Formula	Symmetry	Case	Theory	Result
NbTiCN	R-3m	-	r2SCAN+SOC	volume 10.4 Å³ per atom
Al2In2NSb3	P3m1	-	GGA-PBEsol	volume 26.7 Å³ per atom
ordered MgS0.5Te0.5	Pmn21	at a pressure of 1.5 GPa	PET-OMat-S (machine-learned potential)	lowest optical phonon frequency at Γ (imaginary shown as negative) 42.90 cm⁻¹
ordered Sn0.25Si0.75	P3m1	under uniaxial strain of -3% in the [0001] direction	r²SCAN	unit cell dimension a 4.044 Å; lattice parameter c 6.488 Å; crystallographic density Dx 3.668 g/cc; mean NN distance 2.399 Å; shortest Si nearest-neighbour distance 2.326 Å; longest Si bond length in the first coordination shell 2.556 Å